Calculated properties

Cu on the Al site in alpha-aluminum oxide in No. 167 (charge +1, spin 1/2, about C1 symmetry, nucleus: Al with 6 O at 1.84 to 1.96 Å, 2.81 Å from the atom with the most spin) was studied in PBEsol on HSE06 geometries (remark: the isotropic part lacks core polarization), where its isotropic ²⁷Al hyperfine coupling a equals -6.84 MHz and its axial ²⁷Al hyperfine coupling b (A∥ = a + 2b) equals 0.45 MHz.
Within hybrid DFT (HSE06), P on the Al site in wurtzite aluminum nitride (charge +1, spin 1/2, about Cs symmetry, nucleus: Al with 4 N at 1.88 to 1.90 Å, 5.18 Å from the atom with the most spin, mean of 2 alike) (remark: this charge is never the stable one; the isotropic part lacks core polarization) is found to have an isotropic ²⁷Al hyperfine coupling a of 12.6 MHz and an axial ²⁷Al hyperfine coupling b (A∥ = a + 2b) of 0.55 MHz.